First-principles data

Mn at the Σ17 (530)[001] symmetrical tilt grain boundary in body-centred cubic Mo (X_Mo substitutional at the GB, distance to GB plane 2.6 Å, one X atom per 0.87 nm²) was studied in r2SCAN (remark: this method missed its lab check), where its ΔE_seg (bulk Mo substitutional reference, negative = exothermic segregation) equals 0.00 eV.
Ru at the Mo(110)/TiN(111) coincidence interface with Ti-terminated TiN (1 solute per 0.98 nm², 14:13 surface unit cell match, twist angle 0.8°, TiN strain 0.2% and -2.7%) was studied in r2SCAN (remark: not checked against measurements; an idealized interface, with no sites tried inside the TiN), where its min E_seg vs. substitutional solute in bulk Mo (E_seg < 0: segregation favored) equals -0.63 eV.